Simulation summary

Task: estimate the HSE result for a Ge-for-P substitution (Ge(P)) in monoclinic AgZrPO5 [C2/c, no. 15] (substituted fraction x = 1/4).
Answer: substitutional energy 4.43 eV